[HSE06] zinc-blende GaAs (F-43m, cubic), missing arsenic atom, charge +2, spin 1/2, about C3v symmetry, nucleus: Ga with 3 As at 2.40 Å, 4.5 Å from the atom with the most spin (remark: this charge is never the stable one; the isotropic part lacks core polarization): ⁶⁹Ga A-tensor eigenvalue of least magnitude = 4.25 MHz, ⁶⁹Ga principal hyperfine coupling constant (second largest in magnitude) = 4.25 MHz, largest-magnitude principal value of the ⁶⁹Ga hyperfine tensor = 49.3 MHz
[HSE06] wurtzite GaN, fluorine–fluorine defect pair (F_i–F_i), charge -1, spin 1/2, about Cs symmetry, nucleus: Ga with 4 N at 1.96 to 1.97 Å, 2.46 Å from the atom with the most spin (remark: the isotropic part lacks core polarization): ⁶⁹Ga A-tensor eigenvalue of least magnitude = -80.0 MHz, ⁶⁹Ga principal hyperfine coupling constant (second largest in magnitude) = -87.5 MHz, largest-magnitude principal value of the ⁶⁹Ga hyperfine tensor = -87.5 MHz
[HSE06] monoclinic Ga2O3, missing gallium atom, charge -2, spin 1/2, on the Ga site with 4 O at a mean 1.84 Å, about Cs symmetry, nucleus: Ga with 4 O at 1.82 to 1.87 Å, 3.26 Å from the atom with the most spin, mean of 2 alike (remark: the state is in doubt; the isotropic part lacks core polarization): ⁶⁹Ga A-tensor eigenvalue of least magnitude = -2.29 MHz, ⁶⁹Ga principal hyperfine coupling constant (second largest in magnitude) = -3.43 MHz, largest-magnitude principal value of the ⁶⁹Ga hyperfine tensor = -3.67 MHz
[HSE06] InGaZnO4 (P2/m, monoclinic), zinc–zinc defect pair (Zn_Ga–Zn_Ga), Ga and Zn ordered in rows, charge -1, spin 1/2, about Cs symmetry, nucleus: Ga with 5 O at 1.88 to 2.03 Å, 4.0 Å from the atom with the most spin, mean of 2 alike (remark: the isotropic part lacks core polarization): ⁶⁹Ga A-tensor eigenvalue of least magnitude = -5.57 MHz, ⁶⁹Ga principal hyperfine coupling constant (second largest in magnitude) = -6.92 MHz, largest-magnitude principal value of the ⁶⁹Ga hyperfine tensor = -7.39 MHz
[HSE06] 3C-GaP, missing gallium atom, charge 0, spin 3/2, about Td symmetry, nucleus: Ga with 4 P at 2.36 Å, 5.95 Å from the atom with the most spin, mean of 12 alike (remark: the isotropic part lacks core polarization): ⁶⁹Ga A-tensor eigenvalue of least magnitude = -0.69 MHz, ⁶⁹Ga principal hyperfine coupling constant (second largest in magnitude) = -0.86 MHz, largest-magnitude principal value of the ⁶⁹Ga hyperfine tensor = -0.89 MHz